Al-site Mg at the [1-10] symmetric tilt Σ3 (112) grain boundary in CsCl-type NiAl, solute on the Al site 1.3 Å away from the interface plane, boundary area of 0.80 nm² per solute atom by DFT (r2SCAN) (remark: not checked against measurements) -> energy of the segregated solute minus that of the solute on a substitutional site in bulk NiAl -0.11 eV